Task: estimate the PBEsol ΔSCF on r2SCAN+rVV10 geometries result for a Zn atom (in C2H5Zn; bonded to C, and to O of the surface) of the adsorbed product of the step O-H* + ZnEt2 → O-ZnEt* + C2H6 on β-Si3N4(0001) with 6.0 OH and 6.0 NH per nm² (coverage 0.67 per nm²) (remark: its lab check passed, but had no case like this; the surface is metastable, as it has a lower form; its calibration, in a metal, may not carry over; the product may have lower forms).
Answer: Zn 2p3/2 core-level binding energy (CLBE, from the surface's pre-adsorption vacuum level, aligned to one measured peak) 1028.43 eV

Q: What does HSE06 ΔSCF on r2SCAN+rVV10 geometries give for a Zn atom (in C2H5Zn; bonded to C, and to 2 N of the surface) of the adsorbed product of the step N-H* + ZnEt2 → N-ZnEt* + C2H6 on (10$\bar{1}$0) surface of AlN with one NH$_{2}$ group bound to each outermost aluminum atom and one hydrogen atom to each outermost nitrogen atom (coverage 1.08 per nm²) (remark: its lab check passed, but had no case like this; its calibration, in a metal, may not carry over; the product may have lower forms)?
A: The Zn 2p3/2 core-level binding energy (CLBE, from the surface's pre-adsorption vacuum level, aligned to one measured peak) is 1026.13 eV.

Q: What does PBEsol ΔSCF on r2SCAN+rVV10 geometries give for a surface Zn atom (bonded to 4 O, and to Ti of the adsorbate; 1.4 Å below the adsorbate-free surface's top heavy atom) beside the adsorbed product of the step Ti(OiPr)4 → Ti(OiPr)3* + OiPr* on bare w-ZnO(10$\bar{1}$0) (coverage 0.75 per nm²) (remark: its lab check passed, but had no case like this; its calibration, in a metal, may not carry over; the product may have lower forms)?
A: The Zn 2p3/2 core-level binding energy (CLBE, from the surface's pre-adsorption vacuum level, aligned to one measured peak) is 1026.67 eV.

Q: What does PBEsol ΔSCF on r2SCAN+rVV10 geometries give for a Zn atom (in C2H5Zn; bonded to C, and to P of the surface) of the adsorbed product of the step ZnEt2 → ZnEt* + Et* on clean InP(110) (coverage 0.68 per nm²) (remark: its lab check passed, but had no case like this; its calibration, in a metal, may not carry over; the product may have lower forms)?
A: The Zn 2p3/2 core-level binding energy (CLBE, from the surface's pre-adsorption vacuum level, aligned to one measured peak) is 1027.36 eV.